First-principles data

compound; space group; theory; result
cubic Y4CuAl12; Im-3m, #229; r²SCAN; "mean Bader atomic volume of yttrium 16.0 Å3; mean Bader atomic volume of copper 24.8 Å3; mean Bader atomic volume of aluminum 19.1 Å3"
β-Zr2N2S; -; r²SCAN; "mean Bader atomic volume of zirconium 11.3 Å3; mean Bader atomic volume of nitrogen 13.4 Å3; mean Bader atomic volume of sulfur 23.5 Å3"
monoclinic HfTi5C3; C2/m, #12; r²SCAN; "mean Bader atomic volume of hafnium 17.1 Å3; mean Bader atomic volume of titanium 12.1 Å3; mean Bader atomic volume of carbon 15.3 Å3"
monoclinic C16H16Br2O4S2; C2/c, #15; r2SCAN+rVV10; "mean Bader atomic volume of carbon 8.9 Å3; mean Bader atomic volume of hydrogen 6.6 Å3; mean Bader atomic volume of oxygen 13.5 Å3; mean Bader atomic volume of sulfur 24.0 Å3; mean Bader atomic volume of bromine 34.9 Å3"
Y3Mg4Ag; P4/mmm; r²SCAN; "mean Bader atomic volume of yttrium 23.5 Å3; mean Bader atomic volume of magnesium 23.2 Å3; mean Bader atomic volume of silver 38.6 Å3"
tetragonal ZnAlSn2As4; I-42m, #121; r2SCAN+rVV10; "mean Bader atomic volume of zinc 16.3 Å3; mean Bader atomic volume of aluminum 7.9 Å3; mean Bader atomic volume of tin 26.0 Å3; mean Bader atomic volume of arsenic 32.7 Å3"
cubic NbRhSn; F-43m, #216; r²SCAN; "mean Bader atomic volume of niobium 15.7 Å3; mean Bader atomic volume of rhodium 21.5 Å3; mean Bader atomic volume of tin 21.4 Å3"
tetragonal Ir8Cu; I4/mmm, #139; r²SCAN; "mean Bader atomic volume of iridium 14.5 Å3; mean Bader atomic volume of copper 9.9 Å3"
orthorhombic MgAu2; Cmcm, #63; r²SCAN; "mean Bader atomic volume of magnesium 5.7 Å3; mean Bader atomic volume of gold 23.2 Å3"
cubic Eu3S4; I-43d, #220; r²SCAN; "mean Bader atomic volume of europium 17.8 Å3; mean Bader atomic volume of sulfur 26.1 Å3"
Pu2PON; P3m1; r²SCAN; "mean Bader atomic volume of plutonium 17.5 Å3; mean Bader atomic volume of phosphorus 24.1 Å3; mean Bader atomic volume of oxygen 11.4 Å3; mean Bader atomic volume of nitrogen 13.5 Å3"
Y2RuZn; P4/mmm; r²SCAN; "mean Bader atomic volume of yttrium 15.7 Å3; mean Bader atomic volume of ruthenium 28.6 Å3; mean Bader atomic volume of zinc 23.3 Å3"
orthorhombic CaLaIr2Al; Imm2, #44; r²SCAN; "mean Bader atomic volume of calcium 13.4 Å3; mean Bader atomic volume of lanthanum 22.0 Å3; mean Bader atomic volume of iridium 30.6 Å3; mean Bader atomic volume of aluminum 10.2 Å3"
orthorhombic Nb3RuB7; Cmcm, #63; r²SCAN; "mean Bader atomic volume of niobium 12.1 Å3; mean Bader atomic volume of ruthenium 12.3 Å3; mean Bader atomic volume of boron 8.0 Å3"
monoclinic KLu5S8; C2/m, #12; r2SCAN+rVV10; "mean Bader atomic volume of potassium 25.1 Å3; mean Bader atomic volume of lutetium 13.7 Å3; mean Bader atomic volume of sulfur 31.4 Å3"
cubic Sc4CuAg; F-43m, #216; r²SCAN; "mean Bader atomic volume of scandium 14.5 Å3; mean Bader atomic volume of copper 29.3 Å3; mean Bader atomic volume of silver 30.2 Å3"
orthorhombic BaLa14Y; Amm2, #38; r²SCAN; "mean Bader atomic volume of barium 34.3 Å3; mean Bader atomic volume of lanthanum 39.6 Å3; mean Bader atomic volume of yttrium 36.5 Å3"
NiPt6Zn; P4/mmm; r²SCAN; "mean Bader atomic volume of nickel 9.8 Å3; mean Bader atomic volume of platinum 16.1 Å3; mean Bader atomic volume of zinc 9.7 Å3"
TiVTe4; C2/m; r2SCAN+rVV10; "mean Bader atomic volume of titanium 10.8 Å3; mean Bader atomic volume of vanadium 11.7 Å3; mean Bader atomic volume of tellurium 34.3 Å3"
monoclinic BaNdInO4; P21/c, #14; r²SCAN; "mean Bader atomic volume of barium 24.3 Å3; mean Bader atomic volume of neodymium 17.3 Å3; mean Bader atomic volume of indium 11.3 Å3; mean Bader atomic volume of oxygen 14.8 Å3"
MgV3O9; C2/c; r²SCAN; "mean Bader atomic volume of magnesium 4.7 Å3; mean Bader atomic volume of vanadium 7.8 Å3; mean Bader atomic volume of oxygen 18.4 Å3"
Heusler LaCu2In; -; r²SCAN; "mean Bader atomic volume of lanthanum 21.0 Å3; mean Bader atomic volume of copper 18.1 Å3; mean Bader atomic volume of indium 23.2 Å3"
monoclinic Na2Ti6O13; C2/m, #12; r²SCAN; "mean Bader atomic volume of sodium 10.0 Å3; mean Bader atomic volume of titanium 7.0 Å3; mean Bader atomic volume of oxygen 14.7 Å3"
monoclinic Ni2Rh3Pt; C2/m, #12; r²SCAN; "mean Bader atomic volume of nickel 10.5 Å3; mean Bader atomic volume of rhodium 13.8 Å3; mean Bader atomic volume of platinum 16.6 Å3"
Al3TiN4; Pm-3m; r²SCAN; "mean Bader atomic volume of aluminum 3.4 Å3; mean Bader atomic volume of titanium 7.1 Å3; mean Bader atomic volume of nitrogen 13.0 Å3"
α-HC(NH2)2SnI3; Amm2; r²SCAN; "mean Bader atomic volume of tin 26.0 Å3; mean Bader atomic volume of carbon 7.9 Å3; mean Bader atomic volume of nitrogen 17.5 Å3; mean Bader atomic volume of hydrogen 4.4 Å3; mean Bader atomic volume of iodine 53.2 Å3"
hexagonal La3RuIn3Ge2; P-62m, #189; r²SCAN; "mean Bader atomic volume of lanthanum 23.5 Å3; mean Bader atomic volume of ruthenium 23.7 Å3; mean Bader atomic volume of indium 23.5 Å3; mean Bader atomic volume of germanium 28.9 Å3"
orthorhombic Hf2PtN; Cmcm, #63; r²SCAN; "mean Bader atomic volume of hafnium 12.9 Å3; mean Bader atomic volume of platinum 22.2 Å3; mean Bader atomic volume of nitrogen 11.8 Å3"
LiNbO3-type MnSnO3; -; r2SCAN+U; "mean Bader atomic volume of manganese 10.4 Å3; mean Bader atomic volume of tin 10.0 Å3; mean Bader atomic volume of oxygen 12.9 Å3"
tetragonal Ta6CrRh; I4/mmm, #139; r²SCAN; "mean Bader atomic volume of tantalum 16.6 Å3; mean Bader atomic volume of chromium 13.6 Å3; mean Bader atomic volume of rhodium 19.6 Å3"
Mg3IrGa3; C2/m; r²SCAN; "mean Bader atomic volume of magnesium 6.9 Å3; mean Bader atomic volume of iridium 30.7 Å3; mean Bader atomic volume of gallium 26.1 Å3"
Sb2(SO4)3; R-3; r²SCAN; "mean Bader atomic volume of antimony 18.6 Å3; mean Bader atomic volume of sulfur 3.6 Å3; mean Bader atomic volume of oxygen 16.2 Å3"